bcc Mo symmetric tilt Σ9 (221)/[1-10] GB with Mg solute, 1 solute atom per 0.89 nm² by RPBE (remark: the same calculation in r2SCAN missed its lab check) → segregation energy from a substitutional site in bulk Mo (negative if bound) (most stable site) -0.91 eV